DFT results

Within PBEsol, HfZnAl2 [#123] is found to have a magnetization M of 0.00 Bohr magnetons per atom.